First-principles data

A two-dimensional (2D) nanosheet of ordered HfVS₁.₅Se₂.₅ was studied in PBEsol, where its average distance from each atom to its closest neighbor equals 2.470 Å, its out-of-plane distance between the outermost atoms equals 3.310 Å, its lattice parameter along the a axis equals 3.448 Å, its lattice constant b equals 11.94 Å and its average distance from the V site to its 6 nearest neighbors equals 2.482 Å.
GeSi₂N₄ [Pm, No. 6] (ε_biax = -1.5% in the (001) plane) was studied in MACE-MPA-0 (machine-learned potential), where its atomic volume equals 11.0 Å^3/atom.